First-principles data

compound	system	theory	remark	result
clean (2 × 1) Si(001) surface	band of the antisymmetric Ge-H stretch of GeH2 bonded to Ge (one mode per cell) at the reacting site after the step Ge2H6(g) → Ge2H5* + H* (at neighbouring atoms of two dimers in one row (bare Si and bare Ge)), 2.4 nm² cell	r²SCAN+rVV10	the product may have lower forms	mean length of the bonds involved in the stretch 1.526 angstrom; bond-parallel Cartesian force constant k∥ between the two bonded atoms 16.4 eV/Å²
gas-phase ligand exchange NbH3Cp2 + AlCl3 → NbH3CpCl + AlCpCl2	-	ωB97X-D3(BJ)	-	S(products) − S(reactants) at 298 K and 1 bar 48.3 J/(mol K); ΔZPVE from reactants to products -4.4 kJ mol⁻¹
4H-SiC(0001) with each top Si singly capped by H, 6.1 H per nm² of which are replaced by I	0.98 nm² cell	r²SCAN+rVV10	on the hexagonally stacked one of this polytype's two terraces	mean net atomic charge (Bader) of added I with 1 Si neighbours -0.54 e; ⟨d(I–Si)⟩ for added I bonded to 1 Si 2.483 angstrom
Hhfac adsorbed on Al/Cu-terminated η2-CuAl(001) (axes b < c < a)	Hhfac: hexafluoroacetylacetone (enol)	detailed balance with unit sticking on r²SCAN+rVV10//rev-vdW-DF2	the same calculation in rev-vdW-DF2 missed its lab check on binding energies	log10 of the thermal desorption rate constant k_des in s⁻¹ at 200 °C -14.8; log10 of the thermal desorption rate constant k_des in s⁻¹ at 300 °C -8.9; log10 of the thermal desorption rate constant k_des in s⁻¹ at 400 °C -4.8